Formula, Symmetry, Method, Result
monoclinic Ce₃Pu₂TaN₆, No. 12, r2SCAN, magnetization 0.019 T; spin polarisation P(EF) -2 %
orthorhombic Ti₆NbCo₅, No. 71, r2SCAN, magnetization 0.18 T; spin polarisation P(EF) 35 %
trigonal CsEu(SO₄)₂, No. 147, r2SCAN, magnetization 0.32 T
monoclinic Tl₂MnFeCl₆, No. 12, r2SCAN+U+rVV10, magnetization 0.048 T